Compound; Space group; Theory; Remark; Result
zircon-type YAsO4; I41/amd; PBEsol; -; "shear modulus (VRH average) 56.63 GPa; polycrystalline Young's modulus (Hill) 149.3 GPa; single-crystal elastic constant C11 240.3 GPa; single-crystal elastic constant C12 43.40 GPa; single-crystal elastic constant C13 93.35 GPa; single-crystal elastic constant C33 318.5 GPa"
Hf2V3Pt; R-3m; PET-OMat-S (machine-learned potential); without LO-TO splitting; highest Γ-point phonon frequency 318 1/cm